First-principles data

When monoclinic AlAuCs₂H₆ (Cm) is calculated with PBEsol, the computed smallest direct gap is 3.685 eV. We ran r2SCAN on tetragonal W₃Mo₂Ta (P4/mmm) and found that its resistivity times mean free path, ρλ (along c) is 9.106 10⁻¹⁶ Ω m². We ran HSE03 on In4AlSb3P2 (Cm) and found that its electron effective mass is 0.05 electron masses. We ran PET-MAD-S 1.6 (machine-learned potential) on orthorhombic Al₂NP (Pmn2₁) (under biaxial strain of -2% in the (001) plane) and found that its energy relative to the unstrained cell is 11.20 meV/atom and its mean in-plane stress, positive in tension is -6.288 GPa. We ran r²SCAN-L on tetragonal Cu₄Mg₂Ca (I4/mmm) (remark: doubtful: it includes the strain energy of another functional's geometry) and found that its formation energy is -0.09 eV per atom. When Ca4As2HBr (R-3m) is calculated with PET-OMAD-S (machine-learned potential), the shear modulus (Hill average) is 16.13 GPa, the Young's modulus (Hill average) is 41.05 GPa, the elastic constant C11 is 63.65 GPa, the elastic constant C12 is 26.32 GPa, the elastic constant C13 is 22.99 GPa and the elastic constant C33 is 27.73 GPa. We ran MS1 on orthorhombic Cu₂Ag (Immm) and found that its density of states within about 0.2 eV of the Fermi level is 0.271 states/eV per atom and its mean Fermi velocity is 10.78 10⁵ m/s. When wurtzite ZnTe (P63mc) (+3.38% shear strain between [0001] and [1-100]) is calculated with PET-MAD-S 1.6+D3(BJ) (machine-learned potential), the energy relative to the unstrained cell is 1.875 meV/atom and the shear stress is 0.641 GPa. We ran PET-OMAD-S (machine-learned potential) on orthorhombic Al₄NP₃ (Amm2) and found that its elastic Debye temperature is 556.9 K. We ran LDA on tetragonal Fe₂Sb (P4/nmm) and found that its density of states within about 0.4 eV of the Fermi level is 0.978 states/eV per atom, its spin polarisation near the Fermi level is -27.89 % and its largest spin moment on one atom is 2.433 μB. We ran PBEsol on Rb2KTlI4 (P2/m) (-1.2% uniaxial strain along [100]) and found that its computed band gap is 3.33 eV. We ran PET-OMAD-S (machine-learned potential) on cubic Rh₃IrTi₄Sb₄ (P-43m) and found that its shear modulus (Hill average) is 49.22 GPa, its Young's modulus (Hill average) is 131.7 GPa, its highest zone-centre vibration of the computed cell is 267.6 cm⁻¹, its energy of mixing from TiRhSb and TiIrSb in the F-43m structure is -0.647 meV/atom, its Poisson's ratio (Hill average) is 0.338 and its longitudinal speed of sound in a polycrystal is 4.797 km/s. We ran r2SCAN on cubic CrMoTi₂ (Fm-3m) (remark: not the ground state) and found that its density is 6.438 g/cm³, its mean distance to the nearest neighbour is 2.733 Å, its lattice constant a is 6.311 Å and its mean distance from the Ti site to its 8 nearest neighbours is 2.733 Å. We ran PET-OMAD-S (machine-learned potential) on orthorhombic ordered Cd₀.₅Mg₀.₅S₀.₅Te₀.₅ (Pmm2) (remark: without LO-TO splitting) and found that its highest zone-center phonon is 317 cm⁻¹. We ran PBEsol on RuBiSe (P21/c) and found that its electron effective mass is 0.40 electron masses. We ran RS-DDH+SOC on tetragonal silver lanthanum double molybdate (LaAgMo₂O₈) (I-4) (under an applied pressure of 10 GPa) and found that its computed band gap is 3.78 eV. We ran optB88-vdW on rhombohedral Sn₃Ni₂Cu₄Sb₃ (R32) (under biaxial strain of +2% in the (11-20) plane) and found that its density of states within about 0.4 eV of the Fermi level is 0.418 states/eV per atom. When tetragonal Rh₂RuTi (P4/mmm) is calculated with PBEsol, the phonon-limited resistivity at 300 K is 15.8 μΩ cm. When TiAl3-type Pt₃V (+1.5% strain along [110], no Poisson relaxation) is calculated with PBEsol+DMFT, the largest lasting moment of a d shell in the paramagnet is 0.680 μB, the largest instantaneous moment of a d shell is 1.986 μB and the mass enhancement of the quasiparticles is 1.411. When rhombohedral Zn₂HgPbS₄ (R3m) is calculated with PBEsol, the computed band gap is 0.59 eV. When tetragonal AuLa₅ (P4/mmm) is calculated with HSE06, the volume is 34.8 Å³ per atom. We ran r²SCAN+rVV10 on orthorhombic AlSc₂Y₂N₅ (Immm) and found that its volume is 12.2 Å³ per atom. When MgScSe2 (P4/mmm) is calculated with PBEsol (remark: doubtful), the resistivity from phonons at 300 K (in the basal plane) is 33.92 μΩ cm, the resistivity from phonons at 300 K (along c) is 23.91 μΩ cm, the electron-phonon coupling constant λ is 0.503 and the electrons' mean free path at 300 K is 6.035 nm. When monoclinic magnesium metagermanate (MgGeO₃) (P2₁/m) (under biaxial strain of +1.2% in the (001) plane) is calculated with HSE06+D3, the longest distance from O to its first shell of neighbours is 1.782 Å and the strain normal to the (001) plane is -1.367 %. We ran PBEsol+SOC on tetragonal AcCsF₄ (P4/mmm) (under uniaxial strain of +1% in the [001] direction) and found that its volume is 20.7 Å³ per atom. When tetragonal TiTa₂Mg (P4/mmm) is calculated with r2SCAN (remark: without LO-TO splitting), the highest zone-center phonon is 252 cm⁻¹. We ran TPSS on ZnAlPSe (R3m) (remark: doubtful: it includes the strain energy of another functional's geometry) and found that its formation energy is -0.65 eV per atom. When hexagonal dinickel germanide (Ni₂Ge) (P6₃/mmc) (under biaxial strain of +0.5% in the (11-20) plane) is calculated with r2SCAN, the volume is 11.6 Å³ per atom. When AuCuGa2O4 (P-6m2) is calculated with r2SCAN, the hole mass (harmonic mean over directions) is 0.470 m_e. We ran r2SCAN on Al4As3Sb (P3m1) and found that its density is 3.859 g/cm³, its mean distance to the nearest neighbour is 2.487 Å, its lattice constant a is 4.091 Å, its lattice constant c is 13.49 Å and its mean distance from the Al site to its 4 nearest neighbours is 2.515 Å. We ran HSE06 on orthorhombic PbSn₃CaS₅ (Imm2) and found that its computed band gap is 0.51 eV. When Ca4N2ClI (R-3m) is calculated with r2SCAN, the lowest optical phonon at the zone centre (negative if imaginary) is 64.52 cm⁻¹.